| formula | space group | system | functional | remark | result |
|---|---|---|---|---|---|
| Sn2Si3C4Ge | R3m | at 6 GPa | PBEsol | - | volume 13.8 Å3/atom |
| NiAuAl2 | R3m | - | HSE06 | without LO-TO splitting | highest phonon wavenumber at q = 0 (without LO–TO splitting) 352 cm^-1 |
| LiGaSeS | I2_12_12_1 | (001)-plane biaxial strain: +0.75% | CHGNet 0.3.0 (machine-learned potential) | - | strain energy per atom 0.150 meV per atom; mean in-plane stress σ∥ (positive = tensile) 0.150 GPa |
| K2LaBiSe4 | P2/m | - | PET-MAD-S 1.6 (machine-learned potential) | - | formation energy -1.52 eV/atom |